DFT results

Crystal  Symmetry  System  measured  Functional  Remark  Result
Li3Ni4Ge2  P-3m1  -  -  r2SCAN meta-GGA  the magnetic order is undecided  largest atomic moment 0.16 μB; magnetisation 0.05 T; size of the spin polarisation at Fermi level 14 %; lead of parallel spins over the best other order 2 meV per magnetic atom
Mn2SiS4 olivine  -  -  -  r2SCAN meta-GGA  -  free path beyond which half of the heat is carried at 300 K by the Boltzmann equation in r2SCAN 35.2 nm; share of the heat-carrying phonons' scattering that is by four-phonon collisions at 300 K by the Boltzmann equation in r2SCAN 8.0 %
L21 Pd2MnIn  -  -  -  r²SCAN, with independent particles  -  film's extinction coefficient k at 248 nm 1.99; film's refractive index n at 248 nm 1.70
orthorhombic Hf4ZnN2  Cmcm  (023) slab  -  r²SCAN+rVV10  -  surface energy 2.42 J/m2
tetragonal Mn2As (dimanganese arsenide)  P4/nmm  -  -  phonons alone in PBEsol, with the spins held in order, at 300 K  relaxed again to an a axis 7% shorter than its try's  phonon-limited resistivity at 300 K 169.01 μΩ cm; phonon-limited mean free path of electrons at 300 K 2.2 nm
orthorhombic beryllium silicon nitride  -  temperature: 300  -  Boltzmann equation in r²SCAN  -  mean lattice thermal conductivity in r2SCAN at 300 K 145.15 W/(m K); lattice thermal conductivity in its worst direction at 300 K by the Boltzmann equation in r2SCAN 140.57 W/(m K); ratio of the best direction's lattice thermal conductivity to the worst's at 300 K by the Boltzmann equation in r2SCAN 1.05; mean width of the phonons, as a share of their frequency, at 300 K by the Boltzmann equation in r2SCAN 0.16 %; share of the lattice thermal conductivity that is tunnelling between modes at 300 K by the Boltzmann equation in r2SCAN 0.16 %
trigonal ordered Mg0.2Zn0.8Te  P3m1  -  -  DD-r²SCANH with spin-orbit coupling  -  excess of the least direct gap over the band gap by DD-r2SCANH 0.00 eV
orthorhombic MnCoP  Pnma  -  -  DFT (PBEsol)  -  mean spin polarisation of a current that phonons alone scatter 24 %; largest spin polarisation along any direction of a current that phonons alone scatter 31 %; size of the mean spin polarisation of a current that phonons alone scatter 24 %; phonon-limited resistivity at 300 K along the best direction 43.05 μΩ cm
hexagonal Ni3Cd2In  P6/mmm  -  -  r2SCAN meta-GGA  -  formation energy -0.04 eV/atom
orthorhombic ScWO4  Cmmm  -  -  Boltzmann equation in r²SCAN+U  without scattering by spins  ratio of the best direction's lattice thermal conductivity to the worst's at 300 K by the Boltzmann equation in r2SCAN+U 2.26; lattice thermal conductivity in its worst direction at 300 K by the Boltzmann equation in r2SCAN+U 14.08 W/(m K); mean lattice thermal conductivity in r2SCAN+U at 300 K 20.7 W/(m K)
rhombohedral Mg2VSbO6  R3  -  -  r²SCAN+U  -  bulk modulus 185 GPa
monoclinic GeTe2 (germanium ditelluride)  P21/c  -  GeTe2 (phase not stated): optical gap = 0.82 eV (film, annealed at 100 °C, partly crystallised, Tauc plot)  HSE06 hybrid DFT  -  computed band gap 0.51 eV
tetragonal Li4Zn3Ga  P-4m2  -  -  r2SCAN meta-GGA  -  density 4.30 g/cm³; energy above competing phases -1 meV/atom; cohesive energy 1.97 eV/atom; states at Fermi level 0.25 per eV per atom
rhombohedral NdCr3(BO3)4  -  -  -  r²SCAN+U  -  free path beyond which half of the heat is carried at 300 K by the Boltzmann equation in r2SCAN+U 19.2 nm; share of the heat-carrying phonons' scattering that is by four-phonon collisions at 300 K by the Boltzmann equation in r2SCAN+U 14.3 %
monoclinic Sr5YO6  C2/m  -  -  r2SCAN meta-GGA  -  formation energy -2.98 eV/atom
monoclinic Sc2CuSi2  C2/m  -  -  r2SCAN meta-GGA  the magnetic order is undecided  magnetic moment 0.08 μB/atom
chalcopyrite lithium indium ditelluride  -  -  -  G0W0 from r²SCAN  -  complexity factor of the holes by G0W0 0.9; hole mass by G0W0, in the lightest direction 0.55 mₑ; hole mass by G0W0, in the heaviest direction 0.66 mₑ; assured complexity factor of the holes by G0W0 0.9; assured density-of-states mass of the holes by G0W0 0.59 mₑ
orthorhombic CuGeAsS  Pca21  -  -  r2SCAN meta-GGA  -  bulk modulus 75 GPa
sulvanite-type Cu3NbTe4  -  -  -  r2SCAN meta-GGA  -  electronic permittivity by r2SCAN 8.97
orthorhombic CaGe2O3  Pnma  -  -  r2SCAN meta-GGA  -  magnetic moment 0.00 μB/atom
Ni2GeO4  Fd-3m  temperature: 600, mass of: Ge, mass: 180.9  -  Boltzmann equation in r²SCAN+U, with Ge's mass set to 180.9  without scattering by spins  lattice thermal conductivity along b at 600 K by the Boltzmann equation in r2SCAN+U, with one element's mass changed 14.54 W/(m K); lattice thermal conductivity along c at 600 K by the Boltzmann equation in r2SCAN+U, with one element's mass changed 14.54 W/(m K)
monoclinic Rb2GeS3  C2/m  -  -  r²SCAN+rVV10  -  bulk modulus 20 GPa
tetragonal BaSe3 (barium triselenide)  P-421m  -  density = 5.52 g/cm³ (BaS3 type, X-ray powder diffraction)  vdW-DF-cx  -  density 5.72 g/cm³; energy above competing phases -48 meV/atom
monoclinic BaAsF  P21/m  -  -  r²SCAN+rVV10  -  volume 25.9 Å³/atom